crystal	symmetry	theory	remark	result
NdNiGa	Pnma	r2SCAN	-	nearest neighbours (Ni–Ga) 2.47 Å; nearest neighbours (Nd–Ni) 2.93 Å
W3Cr	Fm-3m	r2SCAN	-	wavelength (dip in reflectance) 630 nm; reflectance (dip in reflectance) 54 %
K4Os2OCl10	I4/mmm	r²SCAN+rVV10	-	magnetic moment 0.00 μB per atom
Pd3Hg	I4/mmm	r2SCAN	-	interband ε2 (0.5 eV) 61; interband ε2 (0.75 eV) 37; interband ε2 (1 eV) 38; interband ε2 (1.25 eV) 35; interband ε2 (1.5 eV) 28; interband ε2 (2 eV) 17
Tl2CdGeTe4	I-42m	r²SCAN+rVV10	-	mean Bader basin volume (Tl) 29.1 Å³; mean Bader basin volume (Cd) 22.1 Å³; mean Bader basin volume (Ge) 19.4 Å³; mean Bader basin volume (Te) 38.4 Å³
TiFe6Sn6	P6/mmm	r2SCAN	-	volume 16.8 Å³ per atom
Sc2Ga8Al	P4/mmm	r2SCAN	-	plasma frequency 5.68 eV; rms Fermi velocity 8.82 ×10⁵ m/s; resistivity times mean free path 14.2 ×10⁻¹⁶ Ω m²; lowest plasma frequency 5.07 eV; highest plasma frequency 5.96 eV; resistivity times mean free path along best axis 13.7 ×10⁻¹⁶ Ω m²
Sc3TaN4	Cmmm	r2SCAN	-	shear modulus 188 GPa; Young's modulus 450 GPa; Poisson ratio 0.20; density 7.01 g/cm³; hydrostatic bulk modulus 248 GPa; universal anisotropy index 0.02
Ba3PTe	P21/m	r²SCAN+rVV10	-	log moment slope with log volume 0.17; hydrostatic bulk modulus 27.6 GPa
Ba4GaN	C2/m	r²SCAN+rVV10	-	mean Bader basin volume (Ba) 39.9 Å³; mean Bader basin volume (Ga) 43.7 Å³; mean Bader basin volume (N) 20.1 Å³
Rb3Tl4InI8	R-3m	r²SCAN+rVV10	-	mean Bader basin volume (Rb) 29.8 Å³; mean Bader basin volume (Tl) 34.5 Å³; mean Bader basin volume (In) 34.6 Å³; mean Bader basin volume (I) 55.8 Å³
TaFeAs	Pnma	r2SCAN	-	plasma frequency 1.52 eV; rms Fermi velocity 1.50 ×10⁵ m/s; resistivity times mean free path 34.4 ×10⁻¹⁶ Ω m²; lowest plasma frequency 1.41 eV; highest plasma frequency 1.66 eV; resistivity times mean free path along best axis 30.1 ×10⁻¹⁶ Ω m²
FeRh6Pt	P4/mmm	r2SCAN	-	sizes of spin moments (with spin-orbit coupling, Fe) 3.38 μB
RbK2CdCl5	Immm	r2SCAN	-	r2SCAN gap without the coupling 4.31 eV
MgCoGaO4	P4122	r²SCAN+U	-	computed band gap 2.75 eV
Zr3Pd3Bi4	I-43d	r2SCAN	-	electrons per atom (filled shells, Zr 4d) 2.9; band centre from the valence band top (filled shells, Zr 4d) -1.97 eV; electrons per atom (filled shells, Pd 4d) 9.3; band centre from the valence band top (filled shells, Pd 4d) -3.62 eV; electrons per atom (filled shells, Bi 6s) 1.7; band centre from the valence band top (filled shells, Bi 6s) -11.14 eV
Mn3O5F	P2/m	HSE06	-	computed gap of one spin 3.50 eV
Y3Ge6N11	P4bm	HSE06	-	computed band gap 4.04 eV
BaAl4Se7	Pmn21	r²SCAN+rVV10	-	electrons per atom (filled shells, Ba 5p) 6.0; band centre from the valence band top (filled shells, Ba 5p) -12.89 eV; electrons per atom (filled shells, Al 3p) 1.7; electrons per atom (filled shells, Se 4p) 4.7; band centre from the valence band top (filled shells, Se 4p) -2.17 eV
CuMnGeS4	Imma	r2SCAN	-	states at the Fermi level 0.34 per eV per atom
K2EuBe2F8	R-3m	HSE06	-	computed band gap 3.79 eV
KTi(SO4)2·H2O	P21/m	r²SCAN+U	-	elastic constant (C11) 53.0 GPa; elastic constant (C12) 31.3 GPa; elastic constant (C13) 13.0 GPa; elastic constant (C22) 150 GPa; elastic constant (C23) 25.0 GPa; elastic constant (C33) 61.5 GPa
ZnMn5Cl12	C2/m	r²SCAN+U+rVV10	-	volume 22.5 Å³ per atom
LaPdAgSi2	I-4m2	r2SCAN	metallic, and in good metals electrons carry most of the heat	bulk over shear modulus 1.98; longitudinal sound speed 5.16 km/s; transverse sound speed 2.84 km/s; mean sound speed 3.16 km/s; Debye temperature 353 K; minimum lattice thermal conductivity 0.85 W/(m K)